Computed values

Crystal & Space group & System & Method & Remark & Calculated band gap [eV] & measured \\
\hline
tetragonal PtRhMo & I4mm & - & r²SCAN+SOC & - & 0.00 & - \\
ZrMo3C2N2 & C2/m & (010) surface, 7.4 Å film & HSE06 hybrid DFT & - & 0.00 & - \\
monoclinic PbLi₂GeS₂Se₂ & P2 & - & HSE06 hybrid DFT & - & 2.63 & - \\
rhombohedral Bi₃Mn₂ & R3̄c & (101̄1)-oriented surface, slab thickness = 8.5 Å & HSE06 hybrid DFT & - & 0.00 & - \\
La2PdAs & Cmcm & (110) surface, 8.1 Å film & HSE06 hybrid DFT & - & 0.00 & - \\
Hf2ZrS4Se2 & C2 & - & HSE06+D3 & - & 1.60 & - \\
MoW₂Nb₂Ta & - & film, in (100) orientation,, ≈10-Å-thick layer with the outermost Mo substituted by Ti, indices in the ordered crystal's lattice basis & HSE06 hybrid DFT & - & 0.00 & - \\
trigonal NiFeTe & P3̄m1 & - & HSEsol & - & 0.00 & - \\
beta-AlLiH₄ & - & (001)-oriented surface, slab thickness = 10.4 Å & HSE06 hybrid DFT & - & 5.37 & - \\
Sc5Ru4Rh & P4/mmm & (110) surface, 6.7 Å film & HISS & - & 0.00 & - \\
tetragonal CdO & I4/m & - & HISS & - & 2.33 & CdO (phase not stated): band gap = 0.84 eV (low-temperature data where available) \\
YNiSiN & P4/nmm & (100) surface, 7.2 Å film & HSE06 hybrid DFT & - & 0.00 & - \\
tetragonal NiPdPtFe & I4̄m2 & (100)-oriented surface, slab thickness = 7.6 Å & DFT (PBEsol) & - & 0.00 & - \\
ScTlGeCl6 & P312 & (11-20) surface, 10.0 Å film & HSE06 hybrid DFT & - & 4.33 & - \\
trigonal AlSiO₃ & P3̄1m & - & HISS & - & 7.60 & - \\
monoclinic VSi₂O₆ & C2/c & (001)-oriented surface, slab thickness = 5.0 Å & HSE06 hybrid DFT & - & 2.96 & - \\
tetragonal MgCN₂ & I4̄2d & - & HISS & - & 6.04 & - \\
TaCo4Al5 & P4/mmm & - & DFT-LDA & - & 0.00 & - \\
hexagonal VMoCr₂N₄ & P6̄m2 & (112̄0)-oriented surface, slab thickness = 6.9 Å & r2SCAN meta-GGA & doubtful & 0.00 & - \\
tetragonal Ru₄Nb₃Ta & P4/mmm & (110)-oriented surface, slab thickness = 8.6 Å & HSE06 hybrid DFT & - & 0.00 & - \\
tetragonal SnAg₂BeS₄ & I4̄ & (100)-oriented surface, slab thickness = 11.3 Å & HISS & - & 2.92 & - \\
TiPdGe & P-62m & - & LAK & - & 0.00 & - \\
tetragonal CuPdAsO & P4/nmm & (100)-oriented surface, slab thickness = 3.9 Å & DFT-LDA & - & 0.00 & - \\
IrCu & C2/m & (100) surface, 4.3 Å film & HSE06 hybrid DFT & - & 0.00 & - \\